Calculated properties

Calculations on HfWO5 (hafnium tungsten oxide) (#12) (Cm atomic arrangement with 71% mixed pairs) with PBEsol yield an energy relative to the Pm ordering of -39.01 meV atom⁻¹.